First-principles data

The (7 7 -1) surface plane of elemental silver (Fm-3m) (unreconstructed, vicinal to (110)) was studied in DFT-PBEsol (remark: not checked against measurements), where its surface energy equals 1.17 J/m².
Within transition-state theory on HSE06-D3(BJ)//r2SCAN+rVV10, the reaction Cl* + SiMe3(NMe2) → NMe2* + SiMe3Cl (SiMe3(NMe2) = (dimethylamino)trimethylsilane) on surface-chlorinated (-111)-oriented monoclinic HfO2 carrying 2.3 terminally bound and 6.9 bridge-bonded Cl per nm² (1.31 nm² cell, gas at 10 Pa) (remark: r2SCAN+rVV10 missed its lab check on sticking probabilities; includes the strain of a crowded layer) is found to have a Arrhenius activation energy of the reaction from the adsorbed state (250 °C) of 3.13 eV, a log10 of the rate constant of the reaction from the adsorbed state in s⁻¹ (250 °C) of -20.4, a log10 of the reverse rate constant in s⁻¹ (250 °C) of -13.6 and a log10 of the reaction probability per collision (250 °C) of -32.6.
gaseous PtI was studied in ωB97M-V//PBE0-D3(BJ) (remark: spin-orbit coupling is treated only roughly; the program warned about an electronic state), where its ground-state spin multiplicity equals 2.
Within HSE06-D3(BJ)//r2SCAN+rVV10, WF6 adsorbed on a full inhibitor layer of bis(dimethylamino)dimethylsilane (bound by SiMe2(NMe2)2 + H* → SiC4H12N* + C2H7N; 2.1 per nm²), less one molecule per cell, on amorphous SiO2 surface with an OH density of 4.1 nm⁻² (1.45 nm² cell) (remark: not checked against measurements; one patch of a glass that a learned potential made; the reference layer relaxed to a lower form; the slab has a lower form) is found to have a molecular adsorption energy (negative if bound) of -0.53 eV.
A tellurium-for-carbon substitution in 4H-carborundum (4H polytype, quasi-cubic (k) C site, charge +2, no free-carrier scattering, 1e20 defects/cm³, averaged over directions) was studied in r2SCAN + T-matrix and Boltzmann transport (remark: this method missed its lab check on dopants that give free carriers; the defect's scattering is probably a little low), where its lattice thermal conductivity at 300 K (free paths limited by boundaries to 20 nm) equals 23.6 W/(m K), its lattice thermal conductivity at 300 K (free paths limited by boundaries to 100 nm) equals 47.6 W/(m K) and its lattice thermal conductivity at 300 K (free paths limited by boundaries to 1000 nm) equals 74.3 W/(m K).
Within transition-state theory on PBE0-D3(BJ), the gas-phase reaction CoCp(C2H4)2 + H2 → CoH(C2H4)2 + CpH (remark: not checked against measurements; the products need a change of spin; oxidative addition wasn't searched) is found to have a log10 of the rate per molecule in s⁻¹ under 100 Pa of the co-reactant (200 °C) of -16.0, a log10 of the rate per molecule in s⁻¹ under 100 Pa of the co-reactant (300 °C) of -12.3 and a log10 of the rate per molecule in s⁻¹ under 100 Pa of the co-reactant (400 °C) of -9.7.
Within HSE06 on r2SCAN geometries, a Zn atom (bonded to 4 O at 1.91 to 2.31 Å) in amorphous indium gallium zinc oxide with an atomic ratio of In:Ga:Zn = 3:1:1 (defect-free, quenched sample 3) (remark: such values missed their lab check; a learned potential made the glass) is found to have a quadrupole coupling C_Q of ⁶⁷Zn of 40.2 MHz.
An ordered monolayer of the thiol C18H38S (R-SH → RS* + ½ H2, R = octadecyl) on bare Cu(100) (3.94 molecules per nm², 1 per cell) was studied in rev-vdW-DF2 (remark: not checked against measurements), where its work function of the uncoated surface equals 4.82 eV.